r2SCAN run on amorphous InGaZnO4 with a low mass density of 4.75 g cm⁻³, O atom (bonded to 1 In, 1 Ga and 1 Zn; 2.74 Å from the defect) at interstitial H (charge -1; as H on metal; nearest metals Ga at 1.6 Å, In at 2.9 Å, Zn at 2.9 Å, In at 3.1 Å and Zn at 3.1 Å) (remark: such values missed their lab check; a learned potential made the glass; the structure isn't a minimum in HSE06; usually not the lowest form at this charge; includes a lasting rearrangement of the glass; the sign means little, as η is near 1) finished: quadrupole coupling C_Q of ¹⁷O = -4.34 MHz, field-gradient asymmetry η = 0.91